DFT results

[r2SCAN+rVV10] Mn3Cr2S8 (Imm2): mass density = 3.61 g/cc, E_hull (compound itself excluded from the hull) = 21 meV per atom, cohesive energy = 4.21 eV/atom, DOS at the Fermi level = 0.03 per eV per atom
[r2SCAN+rVV10] K2CuVS4 (Fddd): mass density = 2.78 g/cc, E_hull (compound itself excluded from the hull) = -13 meV per atom, cohesive energy = 4.10 eV/atom
[r2SCAN+rVV10] Cs2KAcI6 (P21/c): mass density = 4.26 g/cc, E_hull (compound itself excluded from the hull) = 44 meV per atom, cohesive energy = 3.28 eV/atom
[r2SCAN meta-GGA] YRh3Si2 (Imma): mass density = 7.99 g/cc, E_hull (compound itself excluded from the hull) = -51 meV per atom, cohesive energy = 6.09 eV/atom, DOS at the Fermi level = 0.16 per eV per atom
[r2SCAN meta-GGA] PdRhO4 (P2/m): mass density = 7.26 g/cc, E_hull (compound itself excluded from the hull) = 13 meV per atom, cohesive energy = 4.17 eV/atom, DOS at the Fermi level = 0.26 per eV per atom
[DFT (PBE)] Rb2LiAlF6 (R-3m): mass density = 3.69 g/cc, cohesive energy = 4.53 eV/atom
[DFT (PBE)] hexagonal Laves phase YRu2: mass density = 9.01 g/cc, E_hull (compound itself excluded from the hull) = -127 meV per atom, cohesive energy = 6.20 eV/atom, DOS at the Fermi level = 1.15 per eV per atom
[r2SCAN meta-GGA] Li3FeVO5 (Cm): mass density = 4.03 g/cc, cohesive energy = 5.08 eV/atom
[optB86b-vdW] PdTeI4 (P21/c): mass density = 5.73 g/cc, E_hull (compound itself excluded from the hull) = 89 meV per atom
[DFT (PBE)] LiBaP (P63/mmc): mass density = 3.78 g/cc, cohesive energy = 3.28 eV/atom
[r2SCAN+D4] As3PO2S4 (P21/m): mass density = 3.02 g/cc, E_hull (compound itself excluded from the hull) = 73 meV per atom
[r2SCAN+D4] LuAgTeSe (P212121): mass density = 7.81 g/cc, E_hull (compound itself excluded from the hull) = 77 meV per atom